Calculated properties

Formula  Symmetry  System  Method  Remark  Result
a-SiBCN containing 8 at.% H (Si28B24N54C8H10 cell)  -  reaction B-C + CH3OH → B-OCH3 + H-C of one molecule with one B-C bond, averaged over 3 representative bonds  rev-vdW-DF2 on r²SCAN+rVV10 geometries  the same calculation in r2SCAN+rVV10 missed its lab check on reaction energies; the glass is a bond-switching model; this glass's gap and easiest reactions may be those of defects; many such bonds gave no path  ΔE_r with respect to the isolated gas molecule and the empty glass host (exothermic if < 0) 0.85 eV
diamond(100)-(2×1), with one H on each dimer atom, after replacing 11.9 H per nm² by Br  -  removal of one surface atom as CBr2(g), simulation cell with a 1.01 nm² cross-section parallel to the surface  RPBE//r²SCAN+rVV10  not checked against measurements; a rebuilt layer, which a real surface needn't reach; an upper bound  E_removal (easiest site found, any ligands from the surface) 3.71 eV
beta-Si3N4  P63/m  Hf on Si's site next to a vacancy of N, on the N site with 3 Si neighbours at a mean 1.74 Å, net spin 0 μB at charge -1 and 1 μB at charge -2, in a metastable form at charge -1  HISS  such values missed their lab check  vertical emission energy for radiative capture of an electron by the defect in charge state -1 0.76 eV; E_opt (vertical), electron photoionization to the conduction band from charge -2 2.12 eV; E_em^vert (h⁺ capture, initial q = -2) 4.51 eV; E_opt (vertical), hole photoionization to the valence band from charge -1 5.86 eV
breaking of the silicon-silicon bond in SiF3-Si(OH)3 (a molecular model of silicon) by HF under aqueous conditions  -  associative pathway, 3 additional explicit waters, etchant concentration 1 mol/L  r²SCAN-D4/SMD//B3LYP-D4  this method missed its lab check  ΔG‡ at 25 °C (maximum rise in G from the reactants or any prior on- or off-path minimum) 99.0 kJ mol⁻¹; common logarithm of the transition-state theory (TST) rate per bond per second in 1 molar etchant at 25 °C -4.5
4H-SiC  P63mc  vacancy of Si next to interstitial H, on the quasi-cubic site of Si, net spin 1 μB at charge -2 and 0 μB at charge -3  HSE06  -  configuration coordinate displacement ΔQ for the -2/-3 transition 0.75 amu^½ Å; max. atomic displacement, -2/-3 0.07 Å
ZB indium phosphide  -  complex formed by a P antisite on the In site and a P antisite on the In site, charge 0, C1 symmetry, local vibrational mode: the 12th highest of 15 found about its light atoms, shared by the defect's P and P, in a phonon gap  r2SCAN  its lab check passed, but had no case like this; further local modes may be missing  harmonic frequency ω 213 cm-1
α-cristobalite SiO2(101) with 4.9 single silanols per nm²  -  band of the O-H stretch of weakly hydrogen-bonded OH bonded to Si (2 modes per cell) at the reacting site before the step Zn-O-H* + HfCl4 → Zn-O-HfCl3* + HCl (earlier: ZnMe2 binds at O-H and loses Me as CH4, then H2O replaces the grafted group's Me with OH, releasing CH4), 1.6 nm² cell  PBEsol  such values missed their lab check in r2SCAN+rVV10  harmonic vibrational frequency (intensity-weighted average) 3474 cm-1
amorphous oxide of In and Ga in the atomic ratio 2:1  -  O atom (bonded to 3 In and 1 Ga; 3.11 Å from the defect) at an O vacancy (charge +2; the missing O was bonded to 2 In and 1 Ga; nearest metals Ga at 2.0 Å, In at 2.3 Å, In at 2.5 Å, Ga at 2.7 Å and In at 3.0 Å)  r2SCAN  not checked against measurements; a learned potential made the glass; without the cell's charged background, about 0.2 eV higher per unit of positive charge; with the core hole its sign may differ  O 1s BE shift (initial state only) vs. mean O BE of the defect-free film 0.59 eV; O 1s binding energy shift in the initial-state approximation, relative to the same atom without the defect -0.04 eV
amorphous oxide of In and Zn in the atomic ratio 1:3  -  metal with a share of the trapped electrons at interstitial H (charge -1; with two electrons trapped on metals)  HSE06 on r²SCAN geometries  such values missed their lab check; a learned potential made the glass; most sites may ionize in a larger cell; some sites include a lasting rearrangement of the glass; most sites are probably less stable than at charge +1  average absolute value of e²qQ/h (C_Q) for ⁶⁷Zn at 20 such sites occupied by zinc 23.3 MHz; smallest absolute ⁶⁷Zn quadrupole coupling constant C_Q among 20 sites occupied by Zn 11.3 MHz; largest absolute ⁶⁷Zn NQCC (C_Q) of 20 sites with Zn in that position 44.5 MHz; ⁶⁷Zn C_Q magnitude std. dev. (1σ, 20 Zn sites) 8.7 MHz
adlayer of IrCp on Ir(100)  -  1.19 nm² of surface per periodic cell  rev-vdW-DF2  not checked against measurements  average formation energy per adsorbed species at 0.8 per square nanometre, referred to solid iridium and the gases CH4 and H2 3.89 eV; average formation energy per adsorbed species at 1.7 per square nanometre, referred to solid iridium and the gases CH4 and H2 3.96 eV; average formation energy per adsorbed species at 2.5 per square nanometre, referred to solid iridium and the gases CH4 and H2 4.12 eV; average formation energy per adsorbed species at 3.4 per square nanometre, referred to solid iridium and the gases CH4 and H2 4.18 eV; average formation energy per adsorbed species at 4.2 per square nanometre, referred to solid iridium and the gases CH4 and H2 4.81 eV
formation of WOF3 and SiCl3F from WOF4 and SiCl3 via gas-phase abstraction  -  -  CCSD(T)//ωB97X-D3(BJ)  the same calculation in ωB97M-V missed its lab check on transition metals' reaction enthalpies; strong spin-orbit coupling is left out  ΔH_rxn at 298 K -108.2 kJ mol⁻¹
zinc-blende cadmium telluride  F-43m, no. 216  complex formed by a H interstitial and the Cd vacancy, charge +1, Cs symmetry, local vibrational mode: the 3rd highest of 3 found about its light atoms, a bend or wag of H across its bond to Te  r2SCAN  -  change in harmonic wavenumber upon deuteration at the defect's H site -107.6 cm-1; ν(H)/ν(D) (harmonic, H → D at the defect) 1.396
reaction Ni(CH2CHCH2)(Cp)* → Ni(Cp)* + CH2CHCH2* on Ni/Si-terminated NiSi(111) precovered with 2.6 N(CH3)2 per nm²  -  1.16 nm² of surface per periodic cell  harmonic transition-state theory on optB88-vdW//rev-vdW-DF2  the same calculation in rev-vdW-DF2 missed its lab check on clean surfaces' barriers; the barrier may be too high, as the path starts above the reactants' lowest state; the layer rearranges into a higher form than its reference, and a lower one may exist; any barrier to entering the layer is left out; may be too fast, as any rise to the separated fragments isn't counted  log₁₀ of the reaction probability per gas-surface collision at 300 °C, without blocking by the layer -0.2
substitutional C at the N site in an amorphous Al2O3 stack between TiN(001) electrodes with 5.2 extra O/nm²  -  in the interfacial atomic layer of the electrode at interface 1, 5 Ti nearest neighbours, areal density 8.6×10¹³ cm⁻²  r2SCAN  one site in one model  distance from the C atom to its nearest bonded neighbour, Ti 2.070 Å; Bader charge on C -1.74 e
hydroxylated α-Al2O3(0001) slab bearing 15.3 bridging OH per square nanometer of surface  -  band of the torsion of OH bonded to Mo (mixed with the bend of OH bonded to two Al; antisymmetric Al-O stretch of OH bonded to two Al; one mode per cell) at the reacting site after the step O-MoF5* + H2O → O-MoF4(OH)* + HF (earlier: MoF6 binds at O-H and loses F as HF), cell covering 1.4 square nanometres  PBEsol  not checked against measurements; the product may have lower forms; less sure, as it couples to atoms that were held; rough, from few k-points  in-plane IR intensity per cell (x + y) 64 km/mol
initial complex of Hf(C2H5)F3 with Zn(C2H5)2 on the gas-phase ligand-exchange pathway to Hf(C2H5)2F2 + Zn(C2H5)F  -  singlet state  ωB97X-D3(BJ)  -  interatomic distance R(Hf-F) for the bond cleaved during the reaction 1.93 Å; Mayer bond index of the Hf-F bond that the reaction cleaves 0.89; interatomic distance R(Zn-C) for the bond cleaved during the reaction 1.99 Å; Mayer bond index of the Zn-C bond that the reaction cleaves 0.85; d(Hf–C) for the bond formed by the reaction 2.82 Å; MBO(Hf–C) for the bond formed during the reaction 0.14